DFT results

When the protolytic elimination of HCl from VCl4 + H2O2 to form V(OOH)Cl3 in the gas phase is calculated with ωB97X-D3(BJ), the distance between the V and Cl atoms of the reacting bond in the first reactant is 2.12 Å, the Mayer bond order of the reacting V-Cl bond in the first reactant is 1.20, the V Hirshfeld charge (first reactant) is 0.34 e, the r(H-O) for the reacting bond of reactant 2 is 0.97 Å and the Mayer bond index for the H-O bond that reacts in the second reactant is 0.98.